Computed values

formula, system, method, remark, metastable (0/−1) level relative to the valence band maximum [eV]
baddeleyite-type HfO2, (Zr_Hf–Ca_Hf) defect complex, r²SCAN, the host may rearrange around Ca_Hf–Zr_Hf(0), 0.54